Calculated properties

1. I in place of one Co atom 3.8 Å below the Co/Si-terminated CoSi2(110) surface: rev-vdW-DF2 (remark: this method missed its lab check on pure metals) ΔE_sub for μ(I) = E(HI gas) − ½ E(H2 gas) and μ(Co) = E(FM solid Co) 4.81 eV
2. Ni/Si-terminated NiSi(111) with one Ni atom 1.7 Å below the surface replaced by Pt, axes b < a < c: RPBE on rescaled rev-vdW-DF2 geometries (remark: the same calculation in rev-vdW-DF2 missed its lab check on pure metals) reaction energy for substituting Pt for Ni, consuming solid Pt and forming ferromagnetic solid Ni -0.34 eV, E_seg (vs. equivalent site 4.0 Å deep, negative when this site is preferred) -0.08 eV
3. single copper solute atom on a substitutional site 1.8 Å below the (100) surface of rhodium: RPBE on rescaled rev-vdW-DF2 geometries (remark: the same calculation in rev-vdW-DF2 missed its lab check on pure metals) E_sub (Cu replacing Rh, solid Cu and Rh as references) 0.31 eV, E_seg (vs. equivalent site 3.7 Å deep, negative when this site is preferred) -0.04 eV
4. Al substituting for one Ru atom in the first layer of the Ru(10-11) surface: rev-vdW-DF2 (remark: this method missed its lab check on pure metals) E_sub (Al replacing Ru, solid Al and Ru as references) -1.75 eV, E_seg (vs. equivalent site 4.4 Å deep, negative when this site is preferred) -1.13 eV
5. Si_Ni antisite 0.7 Å below the Si-terminated NiSi2(111) surface: rev-vdW-DF2 (remark: this method missed its lab check on pure metals) reaction energy for substituting Si for Ni, consuming solid Si and forming ferromagnetic solid Ni 2.13 eV, E_seg (vs. equivalent site 3.8 Å deep, negative when this site is preferred) -0.83 eV
6. Sb substituting for one Al atom in the first layer of the Al(111) surface: RPBE on rescaled rev-vdW-DF2 geometries (remark: the same calculation in rev-vdW-DF2 missed its lab check on pure metals) Sb-on-Al defect formation energy E_f (chemical potentials: gas-phase SbH3 − 3/2 H2 for Sb, elemental solid for Al) -0.98 eV, E_seg (vs. equivalent site 4.7 Å deep, negative when this site is preferred) -1.06 eV
7. single molybdenum solute atom on a substitutional site 4.5 Å below the (111) surface of palladium: RPBE on rescaled rev-vdW-DF2 geometries (remark: the same calculation in rev-vdW-DF2 missed its lab check on pure metals) E_sub (Mo replacing Pd, solid Mo and Pd as references) -1.12 eV
8. one Cl atom filling a single Co vacancy 0.2 Å beneath the Al/Co-terminated (110) facet of CoAl, Cl relaxes off the site: rev-vdW-DF2 (remark: this method missed its lab check on pure metals) ΔE_sub for μ(Cl) = E(HCl gas) − ½ E(H2 gas) and μ(Co) = E(FM solid Co) -1.07 eV, E_seg (vs. equivalent site 4.1 Å deep, negative when this site is preferred) -5.85 eV
9. P in place of one Si atom 2.7 Å below the Si-terminated hexagonal MoSi2(10-11) surface: rev-vdW-DF2 (remark: this method missed its lab check on pure metals) P-on-Si defect formation energy E_f (chemical potentials: gas-phase PH3 − 3/2 H2 for P, elemental solid for Si) -0.17 eV, E_seg (vs. equivalent site 4.5 Å deep, negative when this site is preferred) -0.09 eV
10. single gallium solute atom on a substitutional site 0.7 Å below the (111) surface of molybdenum: BEEF-vdW on rescaled rev-vdW-DF2 geometries (remark: the same calculation in rev-vdW-DF2 missed its lab check on pure metals) Ga-on-Mo defect formation energy E_f (chemical potentials: gas-phase GaH3 − 3/2 H2 for Ga, elemental solid for Mo) -2.12 eV, E_seg (vs. equivalent site 5.2 Å deep, negative when this site is preferred) -1.11 eV
11. Al/Rh-terminated RhAl(110) with one Al atom 2.2 Å below the surface replaced by Ag: rev-vdW-DF2 (remark: this method missed its lab check on pure metals) E_sub (Ag replacing Al, solid Ag and Al as references) 2.99 eV, E_seg (vs. equivalent site 4.3 Å deep, negative when this site is preferred) 0.23 eV
12. S in place of one Al atom 1.1 Å below the Al-terminated Al3Ti(110) surface: RPBE on rescaled rev-vdW-DF2 geometries (remark: the same calculation in rev-vdW-DF2 missed its lab check on pure metals) formation energy of substitutional S on the Al site relative to H2S(g) − H2(g) and Al(s) 0.21 eV, E_seg (vs. equivalent site 4.0 Å deep, negative when this site is preferred) 0.11 eV